We ran PW91 on SnSiO4 [I-4] (same cell size and shape as GeSiO4) (remark: doubtful) and found that its hole eff. mass (directional harmonic avg.) is 3.466 m0.
When Ba2SnGeF8 [P4mm] is calculated with rVV10, the hole eff. mass (directional harmonic avg.) is 3.178 m0.
When YIn2N3 [C2/c] is calculated with GGA-PBEsol (remark: doubtful), the hole eff. mass (directional harmonic avg.) is 0.605 m0.
We ran LDA on ZrTiO4 [Pmmn] (remark: doubtful) and found that its hole eff. mass (directional harmonic avg.) is 1.532 m0.
When Mg2SnSiO6 [R3] (-1.5% (0001) biaxial strain) is calculated with PBEsol+D3(BJ) (remark: doubtful), the hole eff. mass (directional harmonic avg.) is 1.947 m0.
We ran GGA-PBE on Zn2SnSiO6 [R3] and found that its hole eff. mass (directional harmonic avg.) is 2.148 m0.
We ran r²SCAN on Cs2NaSbCl6 double perovskite [Fm-3m] and found that its hole eff. mass (directional harmonic avg.) is 2.211 m0.
When MgCd3ZnTe5 [Cm] (+1% (001) biaxial strain) is calculated with r²SCAN, the hole eff. mass (directional harmonic avg.) is 0.272 m0, the energy relative to the unstrained structure is 1.009 meV per atom and the average of the two in-plane principal stresses (tension taken as positive) is 0.539 GPa.
When BaSrZrHfO6 [Pmmm] is calculated with GGA-PBE (remark: doubtful), the hole eff. mass (directional harmonic avg.) is 1.184 m0.
We ran LDA on LaLuO3 [P3m1] (same cell size and shape as LaScO3) (remark: doubtful) and found that its hole eff. mass (directional harmonic avg.) is 2.259 m0.
When Hf2ZrGeO8 [Cm] (same cell size and shape as Hf2TiGeO8) is calculated with mBJ (remark: doubtful), the hole eff. mass (directional harmonic avg.) is 6.893 m0.
We ran PBE+D3(BJ) on MgSnO3 [P4mm] (remark: doubtful) and found that its hole eff. mass (directional harmonic avg.) is 2.476 m0.
When Y3In5N8 [Cmm2] is calculated with rVV10 (remark: doubtful), the hole eff. mass (directional harmonic avg.) is 0.534 m0.
We ran PW91 on LiAgTaNbO6 [R3] (remark: doubtful) and found that its hole eff. mass (directional harmonic avg.) is 1.917 m0.
We ran GGA-PBEsol on Ga3Al2Sb5 [R3m] (remark: doubtful: the gap is so narrow that the bands may be inverted) and found that its hole eff. mass (directional harmonic avg.) is 0.065 m0.
We ran GGA-PBEsol on Cs2PbCdCl6 [P4/mmm] and found that its hole eff. mass (directional harmonic avg.) is 0.241 m0.
We ran PBE+U on Sr2CaTi2O7 [I4mm] and found that its hole eff. mass (directional harmonic avg.) is 1.348 m0.
We ran r²SCAN on CuYCl4 [P2/m] (remark: doubtful) and found that its hole eff. mass (directional harmonic avg.) is 2.946 m0.
We ran GGA-PBEsol on YSc6InN8 [C2/m] (+1.5% biaxial strain in the (001) plane) and found that its hole eff. mass (directional harmonic avg.) is 0.380 m0, its energy relative to the unstrained structure is 6.469 meV per atom and its average of the two in-plane principal stresses (tension taken as positive) is 5.897 GPa.
When Mg3F2Br4 [I4/mmm] (+2.4% (001) biaxial strain, out-of-plane dimension fixed) is calculated with GLLB-SC, the hole eff. mass (directional harmonic avg.) is 1.515 m0.
We ran GGA-PBEsol on alpha-NaVO3 [C2/c] (+1% (100) biaxial strain) (remark: doubtful) and found that its hole eff. mass (directional harmonic avg.) is 4.431 m0.
We ran PBEsol+U on ZnAl2O4 spinel [Fd-3m] (+2.4% biaxial strain in the (001) plane) and found that its hole eff. mass (directional harmonic avg.) is 1.402 m0.
We ran GGA-PBEsol on In2GaAlO6 [P-6m2] (remark: doubtful) and found that its hole eff. mass (directional harmonic avg.) is 1.775 m0.
When θ-Al2O3 (+2% (001) biaxial strain, out-of-plane dimension fixed) is calculated with GGA-PBE, the hole eff. mass (directional harmonic avg.) is 5.186 m0, the energy relative to the unstrained structure is 9.888 meV per atom and the average of the two in-plane principal stresses (tension taken as positive) is 8.289 GPa.